DFT results

PBEsol ΔSCF on r²SCAN+rVV10 geometries run on clean Mo(110) surface, W atom (in F3W; bonded to 3 F, and to 2 Mo of the surface) of the adsorbed product of the step WF4* → WF3* + F* (earlier: WF6 dissociates at its bond to F, then the fragment gives F to the face), coverage 0.89 per nm² (remark: not checked against measurements; the product may have lower forms; less sure for a transition metal in a compound) finished: shift in W 4f7/2 core ionisation energy (binding energy plus adsorbate-free surface work function) relative to tungsten attached to 6 F in WF6 gas = -8.51 eV
r²SCAN on HSE06 geometries run on InGaZnO4 in P2/m, Si on Ga's site next to a vacancy of Zn, Ga and Zn ordered in rows, charge 0, spin 1/2, about C1 symmetry, nucleus: O with 3 In at 2.09 to 2.10 Å, 3.07 Å from the atom with the most spin (remark: this charge is never the stable one; in a test radical the isotropic part was over 25% off the all-electron value) finished: ¹⁷O hyperfine coupling (A_xx + A_yy + A_zz)/3 = -14.2 MHz, anisotropic ¹⁷O hyperfine coupling constant b (A∥ = a + 2b) = -10.4 MHz
RPBE//r²SCAN+rVV10 run on otherwise Br-terminated Si(001)-(2×1), reaction Si2H6(g) → SiH3* + SiH3* (dissociative adsorption) at the two atoms of one dimer (bare Si and bare Si), 2.36 nm² cell (remark: r2SCAN+rVV10 missed its lab check on barriers) finished: ΔE‡ (from the adsorbed state) = 0.89 eV, apparent activation energy (TS relative to the separated reactants) = 1.15 eV, barrier for the reverse reaction = 2.37 eV, overall reaction barrier, maximum energy rise from any state to a subsequent state = 1.15 eV
PBE0-D3(BJ) run on gas-phase reaction SeCl → Se + Cl finished: length of the Se-Cl bond to the dissociating ligand before dissociation = 2.117 Å, sum of Wiberg-Mayer bond orders to the leaving ligand = 1.16, relaxed force constant of the breaking bond = 298 N/m, Bader charge of the leaving ligand in the reactant = -0.30 e, D_e to unrelaxed fragments = 278 kJ mol⁻¹
HSE06-D3(BJ)//r²SCAN+rVV10 run on fluorinated (110) surface of rutile SnO2 bearing 9.3 F atoms per nm², reaction Sn* + 4 F* + Hacac(g) → Sn vacancy + SnF3(acac)(g) + HF(g) at a top Sn atom (originally bonded to 5 O and 1 F), 1.29 nm² cell (remark: r2SCAN+rVV10 missed its lab check on which materials etch; sensitive to the slab's thickness) finished: overall reaction energy, normalised to the number of atoms removed = 5.27 eV
B2GP-PLYP-D3(BJ)//ωB97X-D3(BJ) run on gas-phase ion-pair formation e⁻ + ZrH(NHMe)3 → Zr(NHMe)3⁺ + H⁻ + e⁻ (remark: not checked against measurements) finished: thermodynamic energy threshold E_thr at 0 K = 7.93 eV
rev-vdW-DF2 run on decomposition of CH3Cl* into CH3* and Cl* over Ni/Si-terminated NiSi(010) (lattice constants ordered b < a < c) (remark: this method missed its lab check) finished: transition-state energy relative to the adsorbed reactant = 0.71 eV, TS energy vs. gas-phase reactant = 0.33 eV
transition-state theory on r²SCAN+rVV10 run on α-cristobalite SiO2(101) with 4.9 F per nm², etch step (*O)SiF3 + CHF3(g) → *OCHF2 + SiF4(g) (CHF3 breaking the last Si-O back bond; once the site has reacted with 2 HF), 1.63 nm² cell (remark: this method missed its lab check on barriers) finished: log10 of the rate of passage through the TS in s⁻¹ per free site from the gas-phase reactant at 1 Torr and 25 °C = -36.6, log10 of the rate of passage through the TS in s⁻¹ per free site from the gas-phase reactant at 1 Torr and 250 °C = -20.6, log10 of the rate of passage through the TS in s⁻¹ per free site from the gas-phase reactant at 1 Torr and 600 °C = -11.8, log10 of the elementary-step rate constant in s⁻¹ from the adsorbed state at T = 25 °C = -29.1, log10 of the elementary-step rate constant in s⁻¹ from the adsorbed state at T = 250 °C = -11.9
r²SCAN+rVV10 run on Mo-substitutional Ga in freestanding ML 2H-MoS2 finished: stable charge state at midgap Fermi level = 0.00 e
r²SCAN+rVV10 run on t-ZrO2:In (P42/nmc) with 6.25% In on the cation sublattice and 1.56% charge-compensating V_O on the O sublattice, clamped to the polar phase's (001) plane at 0% biaxial strain, in its own lowest orientation, one quasi-random Zr30In2O63 cell finished: calculated density = 6.077 g/cm3, effective frequency of the polar lattice vibrations = 200 1/cm
rev-vdW-DF2 run on NH3 adsorbed on bare Cu(110), coverage 0.93 per nm², intact (remark: the same calculation in r2SCAN+rVV10 missed its lab check) finished: binding energy to the surface (negative if bound) = -0.88 eV
PBEsol at r²SCAN's lattice run on m-zirconium oxide, Y–Cl complex (Y_Zr–Cl_O), charge +4, at a 3-fold site of O, C1 symmetry (remark: the structure may be metastable in r2SCAN; may depend on the cell's size and k-points) finished: mean Cl–O distance (defect Cl to 2 O neighbours) = 1.881 Å
scalar-relativistic r²SCAN run on an isolated pair of neutral Na and Os atoms, lowest electronic state found finished: energy of the highest occupied orbital at an internuclear distance of 0.25 Å = -6.45 eV, energy of the highest occupied orbital at an internuclear distance of 0.3 Å = -5.61 eV, energy of the highest occupied orbital at an internuclear distance of 0.35 Å = -5.76 eV, energy of the highest occupied orbital at an internuclear distance of 0.4 Å = -5.86 eV, energy of the highest occupied orbital at an internuclear distance of 0.45 Å = -5.75 eV, energy of the highest occupied orbital at an internuclear distance of 0.5 Å = -5.48 eV
PBE0-D3(BJ)//ωB97X-D3(BJ) run on RuO2Br + Br⁻ channel of DEA to gaseous RuO2Br2 (remark: not checked against measurements) finished: thermodynamic energy threshold E_thr at 0 K = -1.30 eV
r²SCAN run on amorphous multicomponent oxide with In, Ga and Zn cations in a mole ratio of 1:2:1, Zn atom (bonded to 4 O; 3.39 Å from the defect) at an O vacancy (charge 0; the missing O was bonded to 3 Ga; nearest metals Ga at 1.5 Å, Ga at 1.7 Å, Ga at 2.6 Å, Ga at 3.4 Å and Zn at 3.4 Å) (remark: such values missed their lab check; a learned potential made the glass; the sign means little, as η is near 1) finished: ⁶⁷Zn quadrupole coupling constant (C_Q) = 24.0 MHz, η (EFG) = 0.96
r²SCAN+rVV10 run on Co_2 cluster supported on a WS2 monolayer, lowest form found, unreacted with the surface (remark: this method missed its lab check; rests on an intact structure that is metastable against reacting with the surface; the reference is hcp Co, though this method puts fcc lower) finished: E_form per atom (vs. bulk metal) = 2.54 eV